Calculations on Ga5Ir3La2 (Ibam, No. 72) with r²SCAN yield a mean Bader basin volume V_Bader of La of 20.8 Å3, a mean Bader basin volume V_Bader of Ir of 23.7 Å3 and a mean Bader basin volume V_Bader of Ga of 15.3 Å3.

Calculations on GaSn2Ge (I-42d) with r²SCAN yield an electric field gradient V_zz at Ge of 0.43 ×10²¹ V/m², an asymmetry parameter of the electric field gradient at Ge of 0.00, a size of the Ge NMR quadrupolar coupling C_Q of 2.03 MHz and a highest Ge NQR frequency of 0.338 MHz.

Calculations on KMgAuTe2 (Cmme) with r²SCAN+rVV10 yield an electric field gradient V_zz at K of -0.21 ×10²¹ V/m², an asymmetry parameter of the electric field gradient at K of 0.61, a size of the K NMR quadrupolar coupling C_Q of 0.313 MHz, a highest K NQR frequency of 0.166 MHz, an electric field gradient V_zz at Mg of 1.11 ×10²¹ V/m² and an asymmetry parameter of the electric field gradient at Mg of 0.39.

Calculations on Pd8AuBi2 (C2/m) with r²SCAN yield a Drude plasma frequency of 3.54 eV, an RMS Fermi velocity of 4.32 ×10⁵ m/s, a ρλ of 18.3 ×10⁻¹⁶ Ω m², a minimum plasma energy ħω_p of 3.13 eV, an ω_p,max of 3.75 eV and a ρλ along the most favorable axis of 16.4 ×10⁻¹⁶ Ω m².

Calculations on BrClRh2Te2 (Cm, No. 8) with r²SCAN + SOC yield a spin splitting ΔE_VB of 41 meV, a spin-splitting parameter α of the valence band of 0.32 eV Å and a CB spin splitting of 7 meV.

Calculations on IrPd6Ta2 (C2/m, No. 12) with r²SCAN yield a Drude plasma frequency of 3.45 eV, an RMS Fermi velocity of 3.66 ×10⁵ m/s, a ρλ of 16.5 ×10⁻¹⁶ Ω m², a minimum plasma energy ħω_p of 2.99 eV, an ω_p,max of 3.70 eV and a ρλ along the most favorable axis of 14.8 ×10⁻¹⁶ Ω m².

With r²SCAN+rVV10, we obtain for AlAs2KRb2 (Ibam, No. 72) an energy separation between the two highest valence bands of 0.29 eV.

With r²SCAN+rVV10 shifted to the HSE06 gap, we obtain for Cs2Sm2ZrS6 (C2/m) a n(589 nm, E ⊥ ab) of 2.25, a refractive index along the a axis at 589 nm of 2.43 and a refractive index at 589 nm for light polarized along b of 2.44.

With r²SCAN shifted to the HSE06 gap, we obtain for BaClF6P (R3m, No. 160) a threshold energy for direct absorption of 1 per micrometer of 7.48 eV, a calculated E_onset − E_g of 0.45 eV, a threshold energy for direct absorption of 10 per micrometer of 7.88 eV, a 589 nm absorption coefficient due to k-conserving transitions of 0.00 per μm and a theoretical maximum power conversion efficiency of a 0.5 μm thick solar cell from direct absorption of 0.0 %.

With r²SCAN, we obtain for Cu3Hf2Pd (P4mm, No. 99) an elastic modulus c11 of 189 GPa, an elastic modulus c12 of 147 GPa, an elastic modulus c13 of 115 GPa, an elastic modulus c33 of 274 GPa, an elastic modulus c44 of 61.9 GPa and an elastic modulus c66 of 117 GPa.

With r²SCAN, we obtain for Ir5TaTi4 (P4/mmm, No. 123) a mean imaginary part of the interband dielectric function from 800 to 2500 nm of 21.

Calculations on C18H20CuN6O8 (P-1, No. 2) with r²SCAN+rVV10 yield an elastic modulus c45 of -11.1 GPa, an elastic modulus c46 of 4.3 GPa and an elastic modulus c56 of -5.7 GPa.

Calculations on IrNb2Se6 (C2/m, No. 12) with r²SCAN+rVV10 yield a mean imaginary part of the interband dielectric function from 800 to 2500 nm of 4.6.

Calculations on Al3Ir4Zn (R-3m, No. 166) with r²SCAN yield a Re ε_r at 633 nm wavelength of 1.4 and an optical dielectric constant (imaginary part, 633 nm) of 15.

Calculations on C24H28F10N2O6 (P-1, No. 2) with r²SCAN+rVV10 yield a number of electrons in occupied 2p states per N atom of 4.1, a normalized first moment of the occupied N 2p projected density of states about the VBM of -5.41 eV, a number of electrons in occupied 2p states per F atom of 5.2 and a normalized first moment of the occupied F 2p projected density of states about the VBM of -6.90 eV.

With r²SCAN, we obtain for TaMnFeGe (F-43m) a mean Bader basin volume V_Bader of Ta of 13.1 Å3, a mean Bader basin volume V_Bader of Mn of 11.5 Å3, a mean Bader basin volume V_Bader of Fe of 12.0 Å3 and a mean Bader basin volume V_Bader of Ge of 14.1 Å3.